crystal, system, functional, remark, result
a-In–Ga–Zn–O with cation ratio In:Ga:Zn = 1:3:6, "H atom (neighbours Ga at 1.59 Å (which has 3 O), Zn at 1.72 Å (4 O); nearest O at 2.29 and 2.48 Å) at an O vacancy holding one H (charge 0; as H on metal; the missing O was bonded to 1 Ga and 3 Zn; nearest metals Zn at 1.6 Å, Zn at 1.7 Å, Zn at 1.8 Å, Zn at 3.5 Å and Zn at 3.5 Å)", LAK on r2SCAN geometries, not checked against measurements; a learned potential made the glass; this form is never the stable one in HSE06, isotropic ¹H HFCC 13.9 MHz; principal ¹H hyperfine coupling constant of least magnitude 12.4 MHz; intermediate-magnitude principal value of the ¹H hyperfine tensor 12.7 MHz; largest-magnitude principal value of the ¹H hyperfine tensor 16.5 MHz
a-In–Ga–Zn–O with cation ratio In:Ga:Zn = 4:1:1, "H atom (neighbours In at 2.20 Å (which has 6 O); nearest O at 2.30 and 2.39 Å) with the most spin in its sphere at interstitial H (charge 0; as H on metal; nearest metals In at 2.2 Å, In at 2.6 Å, Ga at 2.6 Å, In at 2.7 Å and In at 3.0 Å)", LAK on r2SCAN geometries, a learned potential made the glass; the structure isn't a minimum in HSE06; this form is never the stable one in HSE06, isotropic ¹H HFCC 1127 MHz; principal ¹H hyperfine coupling constant of least magnitude 1126 MHz; intermediate-magnitude principal value of the ¹H hyperfine tensor 1127 MHz; largest-magnitude principal value of the ¹H hyperfine tensor 1129 MHz
a-GaZnO (Ga:Zn = 5:1), "H atom (neighbours Ga at 1.58 Å (which has 3 O), Ga at 1.77 Å (4 O); nearest O at 2.30 and 2.46 Å) at an O vacancy holding two H (charge +1; as unbonded H and H on metal; the missing O was bonded to 3 Ga; nearest metals Ga at 1.7 Å, Ga at 2.1 Å, Ga at 2.5 Å, Ga at 3.0 Å and Ga at 3.4 Å)", HSE06 on r2SCAN geometries, a learned potential made the glass; this form is never the stable one in HSE06, isotropic ¹H HFCC 5.2 MHz; principal ¹H hyperfine coupling constant of least magnitude 3.2 MHz; intermediate-magnitude principal value of the ¹H hyperfine tensor 3.4 MHz; largest-magnitude principal value of the ¹H hyperfine tensor 9.1 MHz
amorphous Ga-Zn oxide (Ga:Zn = 1:1), "H atom (neighbours Ga at 1.59 Å (which has 4 O), Zn at 1.91 Å (3 O); nearest O at 2.83 and 2.83 Å) at an O vacancy holding one H (charge 0; as H on metal; the missing O was bonded to 2 Ga and 1 Zn; nearest metals Ga at 1.9 Å, Ga at 1.9 Å, Zn at 2.0 Å, Ga at 3.6 Å and Ga at 3.6 Å)", DFT-r2SCAN, not checked against measurements; a learned potential made the glass; it may ionize in a larger cell; this form is never the stable one in HSE06, isotropic ¹H HFCC 53.6 MHz; principal ¹H hyperfine coupling constant of least magnitude 44.7 MHz; intermediate-magnitude principal value of the ¹H hyperfine tensor 46.8 MHz; largest-magnitude principal value of the ¹H hyperfine tensor 69.3 MHz
amorphous In-Ga-Zn oxide (In:Ga:Zn = 1:1:4), "H atom (neighbours Zn at 1.77 Å (which has 4 O), In at 1.94 Å (4 O), Zn at 1.95 Å (3 O); nearest O at 2.54 and 2.61 Å) at an O vacancy holding two H (charge +1; as two H on metals; the missing O was bonded to 2 In and 2 Zn; nearest metals Zn at 2.0 Å, In at 2.0 Å, Zn at 2.2 Å, In at 2.9 Å and Ga at 3.0 Å)", DFT-r2SCAN, a learned potential made the glass; the structure isn't a minimum in HSE06; this form is never the stable one in HSE06, isotropic ¹H HFCC 70.1 MHz; principal ¹H hyperfine coupling constant of least magnitude 67.6 MHz; intermediate-magnitude principal value of the ¹H hyperfine tensor 68.7 MHz; largest-magnitude principal value of the ¹H hyperfine tensor 73.9 MHz
amorphous Ga2O3 (a-Ga2O3), "H atom (nearest O at 0.979 and 2.42 Å; its O has Ga at 2.11 Å (which has 5 O), Ga at 2.13 Å (5 O), Ga at 2.24 Å (6 O)) at interstitial H (charge 0; as a hydroxyl; nearest metals Ga at 2.2 Å, Ga at 2.6 Å, Ga at 2.7 Å, Ga at 2.7 Å and Ga at 2.7 Å)", LAK on r2SCAN geometries, not checked against measurements; a learned potential made the glass; this form is never the stable one in HSE06, isotropic ¹H HFCC -25.6 MHz; principal ¹H hyperfine coupling constant of least magnitude 13.4 MHz; intermediate-magnitude principal value of the ¹H hyperfine tensor -41.7 MHz; largest-magnitude principal value of the ¹H hyperfine tensor -48.4 MHz
a-GaZnO (Ga:Zn = 2:1), "H atom (neighbours Ga at 1.65 Å (which has 4 O), Ga at 1.79 Å (4 O); nearest O at 2.47 and 2.49 Å) at an O vacancy holding one H (charge 0; as H on metal; the missing O was bonded to 3 Ga; nearest metals Ga at 1.7 Å, Ga at 1.7 Å, Ga at 2.0 Å, Ga at 3.3 Å and Zn at 3.4 Å)", DFT-r2SCAN, not checked against measurements; a learned potential made the glass; this form is never the stable one in HSE06, isotropic ¹H HFCC 134 MHz; principal ¹H hyperfine coupling constant of least magnitude 125 MHz; intermediate-magnitude principal value of the ¹H hyperfine tensor 129 MHz; largest-magnitude principal value of the ¹H hyperfine tensor 147 MHz
underdense amorphous InGaZnO4 of density 4.75 g/cm³, "H atom (neighbours Zn at 1.57 Å (which has 3 O); nearest O at 2.65 and 2.70 Å) with the most spin in its sphere at interstitial H (charge 0; as H on metal; nearest metals Zn at 1.6 Å, Ga at 3.5 Å, Ga at 4.1 Å, Ga at 4.2 Å and In at 4.4 Å)", DFT-r2SCAN, a learned potential made the glass; this form is never the stable one in HSE06, isotropic ¹H HFCC 663 MHz; principal ¹H hyperfine coupling constant of least magnitude 660 MHz; intermediate-magnitude principal value of the ¹H hyperfine tensor 662 MHz; largest-magnitude principal value of the ¹H hyperfine tensor 666 MHz
a-In–Ga–Zn–O with cation ratio In:Ga:Zn = 1:1:2, "H atom (neighbours Zn at 1.72 Å (which has 4 O), In at 1.85 Å (4 O); nearest O at 2.42 and 2.56 Å) at interstitial H (charge 0; as H on metal; nearest metals Zn at 1.7 Å, In at 1.8 Å, Zn at 2.7 Å, Ga at 3.3 Å and In at 3.4 Å)", DFT-r2SCAN, a learned potential made the glass; the structure isn't a minimum in HSE06; this form is never the stable one in HSE06, isotropic ¹H HFCC 248 MHz; principal ¹H hyperfine coupling constant of least magnitude 245 MHz; intermediate-magnitude principal value of the ¹H hyperfine tensor 247 MHz; largest-magnitude principal value of the ¹H hyperfine tensor 250 MHz
a-In–Ga–Zn–O with cation ratio In:Ga:Zn = 2:3:1, "H atom (neighbours Ga at 1.63 Å (which has 3 O), In at 2.07 Å (4 O); nearest O at 2.61 and 2.69 Å) at an O vacancy holding one H (charge 0; as H on metal; the missing O was bonded to 1 In and 2 Ga; nearest metals Ga at 1.9 Å, In at 1.9 Å, Ga at 2.1 Å, Ga at 3.1 Å and Ga at 3.6 Å)", HSE06 on r2SCAN geometries, not checked against measurements; a learned potential made the glass; this form is never the stable one in HSE06, isotropic ¹H HFCC 91 MHz; principal ¹H hyperfine coupling constant of least magnitude 78.0 MHz; intermediate-magnitude principal value of the ¹H hyperfine tensor 79.0 MHz; largest-magnitude principal value of the ¹H hyperfine tensor 115 MHz
a-InZnO (In:Zn = 1:5), "H atom (neighbours Zn at 1.67 Å (which has 3 O), Zn at 1.68 Å (3 O); nearest O at 2.27 and 2.49 Å) at interstitial H (charge 0; as H on metal; nearest metals Zn at 1.7 Å, Zn at 1.7 Å, In at 2.8 Å, Zn at 3.0 Å and In at 3.0 Å)", DFT-r2SCAN, a learned potential made the glass; the structure isn't a minimum in HSE06; this form is never the stable one in HSE06, isotropic ¹H HFCC 258 MHz; principal ¹H hyperfine coupling constant of least magnitude 257 MHz; intermediate-magnitude principal value of the ¹H hyperfine tensor 258 MHz; largest-magnitude principal value of the ¹H hyperfine tensor 259 MHz
a-InGaO (In:Ga = 1:1), "H atom (neighbours Ga at 1.58 Å (which has 3 O), In at 2.29 Å (5 O); nearest O at 2.75 and 2.84 Å) at an O vacancy holding one H (charge 0; as H on metal; the missing O was bonded to 2 In and 1 Ga; nearest metals Ga at 1.8 Å, In at 2.3 Å, In at 2.6 Å, In at 3.7 Å and In at 3.7 Å)", HSE06 on r2SCAN geometries, not checked against measurements; a learned potential made the glass; it may ionize in a larger cell; this form is never the stable one in HSE06, isotropic ¹H HFCC 12.1 MHz; principal ¹H hyperfine coupling constant of least magnitude 7.3 MHz; intermediate-magnitude principal value of the ¹H hyperfine tensor 7.6 MHz; largest-magnitude principal value of the ¹H hyperfine tensor 21.4 MHz
a-InZnO (In:Zn = 1:3), "H atom (neighbours Zn at 1.70 Å (which has 2 O), Zn at 1.71 Å (3 O); nearest O at 2.91 and 2.93 Å) at an O vacancy holding two H (charge +1; as two H on metals; the missing O was bonded to 4 Zn; nearest metals Zn at 1.7 Å, Zn at 2.0 Å, Zn at 2.5 Å, Zn at 3.2 Å and Zn at 3.5 Å)", LAK on r2SCAN geometries, a learned potential made the glass; the structure isn't a minimum in HSE06; this form is never the stable one in HSE06, isotropic ¹H HFCC 21.1 MHz; principal ¹H hyperfine coupling constant of least magnitude 19.0 MHz; intermediate-magnitude principal value of the ¹H hyperfine tensor 21.1 MHz; largest-magnitude principal value of the ¹H hyperfine tensor 23.2 MHz
a-In–Ga–Zn–O with cation ratio In:Ga:Zn = 1:4:1, "H atom (neighbours Zn at 2.04 Å (which has 5 O), Ga at 2.14 Å (5 O); nearest O at 2.18 and 2.36 Å) with the most spin in its sphere at interstitial H (charge 0; as H on metal; nearest metals Zn at 2.0 Å, Ga at 2.1 Å, Ga at 2.6 Å, Ga at 2.9 Å and Ga at 3.2 Å)", HSE06 on r2SCAN geometries, a learned potential made the glass; this form is never the stable one in HSE06, isotropic ¹H HFCC 1167 MHz; principal ¹H hyperfine coupling constant of least magnitude 1163 MHz; intermediate-magnitude principal value of the ¹H hyperfine tensor 1169 MHz; largest-magnitude principal value of the ¹H hyperfine tensor 1169 MHz
a-In–Ga–Zn–O with cation ratio In:Ga:Zn = 3:1:2, "H atom (neighbours Zn at 1.72 Å (which has 4 O), Zn at 1.89 Å (5 O); nearest O at 2.04 and 2.38 Å) with the most spin in its sphere at interstitial H (charge 0; as H on metal; nearest metals Zn at 1.7 Å, Zn at 1.9 Å, Zn at 2.7 Å, In at 3.0 Å and Zn at 3.1 Å)", HSE06 on r2SCAN geometries, a learned potential made the glass; the structure isn't a minimum in HSE06; this form is never the stable one in HSE06, isotropic ¹H HFCC 916 MHz; principal ¹H hyperfine coupling constant of least magnitude 913 MHz; intermediate-magnitude principal value of the ¹H hyperfine tensor 914 MHz; largest-magnitude principal value of the ¹H hyperfine tensor 921 MHz
amorphous Ga-Zn oxide (Ga:Zn = 1:5), "H atom (neighbours Zn at 1.66 Å (which has 3 O), Zn at 1.72 Å (3 O); nearest O at 2.69 and 2.71 Å) at an O vacancy holding one H (charge 0; as H on metal; the missing O was bonded to 5 Zn; nearest metals Zn at 2.0 Å, Zn at 2.2 Å, Zn at 2.2 Å, Zn at 2.4 Å and Zn at 2.4 Å)", HSE06 on r2SCAN geometries, not checked against measurements; a learned potential made the glass; it may ionize in a larger cell; this form is never the stable one in HSE06, isotropic ¹H HFCC 41.7 MHz; principal ¹H hyperfine coupling constant of least magnitude 38.1 MHz; intermediate-magnitude principal value of the ¹H hyperfine tensor 38.6 MHz; largest-magnitude principal value of the ¹H hyperfine tensor 48.5 MHz
a-In–Ga–Zn–O with cation ratio In:Ga:Zn = 3:2:1, "H atom (neighbours In at 2.45 Å (which has 4 O); nearest O at 2.40 and 2.61 Å; H at 0.766 Å) at an O vacancy holding two H (charge +1; as H2; the missing O was bonded to 2 In, 1 Ga and 1 Zn; nearest metals Ga at 2.0 Å, Zn at 2.6 Å, In at 2.8 Å, In at 3.1 Å and In at 3.6 Å)", HSE06 on r2SCAN geometries, not checked against measurements; a learned potential made the glass; it may ionize in a larger cell; this form is never the stable one in HSE06, isotropic ¹H HFCC 129 MHz; principal ¹H hyperfine coupling constant of least magnitude 127 MHz; intermediate-magnitude principal value of the ¹H hyperfine tensor 128 MHz; largest-magnitude principal value of the ¹H hyperfine tensor 133 MHz
a-GaZnO (Ga:Zn = 1:2), "H atom (neighbours Zn at 1.61 Å (which has 3 O), Zn at 1.68 Å (3 O); nearest O at 2.61 and 2.89 Å) at an O vacancy holding one H (charge 0; as H on metal; the missing O was bonded to 1 Ga and 3 Zn; nearest metals Ga at 2.0 Å, Zn at 2.0 Å, Zn at 2.3 Å, Zn at 2.6 Å and Ga at 3.5 Å)", LAK on r2SCAN geometries, not checked against measurements; a learned potential made the glass; this form is never the stable one in HSE06, isotropic ¹H HFCC 26 MHz; principal ¹H hyperfine coupling constant of least magnitude 20.2 MHz; intermediate-magnitude principal value of the ¹H hyperfine tensor 21.2 MHz; largest-magnitude principal value of the ¹H hyperfine tensor 36.7 MHz
a-In–Ga–Zn–O with cation ratio In:Ga:Zn = 1:2:1, "H atom (neighbours In at 1.86 Å (which has 4 O), Zn at 1.87 Å (3 O), Ga at 2.19 Å (3 O); nearest O at 2.68 and 2.73 Å) at an O vacancy holding one H (charge 0; as H on metal; the missing O was bonded to 2 In and 1 Ga; nearest metals Zn at 1.7 Å, Ga at 1.9 Å, In at 2.4 Å, In at 2.5 Å and In at 3.8 Å)", HSE06 on r2SCAN geometries, not checked against measurements; a learned potential made the glass; it may ionize in a larger cell; this form is never the stable one in HSE06, isotropic ¹H HFCC 35 MHz; principal ¹H hyperfine coupling constant of least magnitude 22.2 MHz; intermediate-magnitude principal value of the ¹H hyperfine tensor 23.1 MHz; largest-magnitude principal value of the ¹H hyperfine tensor 59.7 MHz
amorphous In-Ga-Zn oxide (In:Ga:Zn = 2:1:1), "H atom (neighbours Ga at 1.74 Å (which has 4 O), In at 1.89 Å (4 O); nearest O at 2.45 and 2.48 Å; H at 2.11 Å) at an O vacancy holding two H (charge +1; as two H on metals; the missing O was bonded to 1 In, 1 Ga and 2 Zn; nearest metals In at 1.8 Å, Zn at 2.2 Å, Zn at 2.2 Å, Ga at 2.3 Å and Zn at 3.5 Å)", DFT-r2SCAN, a learned potential made the glass; the structure isn't a minimum in HSE06; this form is never the stable one in HSE06, isotropic ¹H HFCC 389 MHz; principal ¹H hyperfine coupling constant of least magnitude 386 MHz; intermediate-magnitude principal value of the ¹H hyperfine tensor 389 MHz; largest-magnitude principal value of the ¹H hyperfine tensor 392 MHz
a-In–Ga–Zn–O with cation ratio In:Ga:Zn = 5:1:6, "H atom (neighbours Ga at 1.78 Å (which has 4 O); nearest O at 1.94 and 2.50 Å) at interstitial H (charge 0; as H on metal; nearest metals Ga at 1.8 Å, Zn at 2.6 Å, Zn at 2.7 Å, Ga at 2.7 Å and In at 3.1 Å)", HSE06 on r2SCAN geometries, a learned potential made the glass; this form is never the stable one in HSE06, isotropic ¹H HFCC 890 MHz; principal ¹H hyperfine coupling constant of least magnitude 883 MHz; intermediate-magnitude principal value of the ¹H hyperfine tensor 890 MHz; largest-magnitude principal value of the ¹H hyperfine tensor 898 MHz
a-InZnO (In:Zn = 1:1), H that isn't a hydroxyl's at interstitial H (charge 0; with a neutral H atom or a hole on O), LAK on r2SCAN geometries, a learned potential made the glass; such forms are almost never the stable ones; most sites ionize in HSE06, mean ¹H Fermi contact hyperfine coupling across 10 sites 655 MHz; lowest ¹H Fermi contact hyperfine coupling among 10 sites 438 MHz; ¹H Fermi contact hyperfine coupling (highest of 10 sites) 798 MHz; 1σ(A_iso) for ¹H over 10 sites 130 MHz
a-InGaO (In:Ga = 1:2), "H atom (neighbours Ga at 1.61 Å (which has 4 O), In at 2.11 Å (3 O); nearest O at 2.44 and 2.56 Å) at an O vacancy holding one H (charge 0; as H on metal; the missing O was bonded to 1 In and 3 Ga; nearest metals Ga at 2.1 Å, In at 2.1 Å, Ga at 2.3 Å, Ga at 2.4 Å and Ga at 3.3 Å)", HSE06 on r2SCAN geometries, not checked against measurements; a learned potential made the glass; this form is never the stable one in HSE06, isotropic ¹H HFCC 59.7 MHz; principal ¹H hyperfine coupling constant of least magnitude 49.3 MHz; intermediate-magnitude principal value of the ¹H hyperfine tensor 49.7 MHz; largest-magnitude principal value of the ¹H hyperfine tensor 80.1 MHz
a-InZnO (In:Zn = 2:1), "H atom (neighbours Zn at 1.85 Å (which has 4 O), Zn at 1.89 Å (5 O); nearest O at 2.27 and 2.36 Å) with the most spin in its sphere at interstitial H (charge 0; as H on metal; nearest metals Zn at 1.8 Å, Zn at 1.9 Å, Zn at 2.4 Å, In at 2.6 Å and In at 2.9 Å)", LAK on r2SCAN geometries, a learned potential made the glass; the structure isn't a minimum in HSE06; this form is never the stable one in HSE06, isotropic ¹H HFCC 814 MHz; principal ¹H hyperfine coupling constant of least magnitude 812 MHz; intermediate-magnitude principal value of the ¹H hyperfine tensor 814 MHz; largest-magnitude principal value of the ¹H hyperfine tensor 815 MHz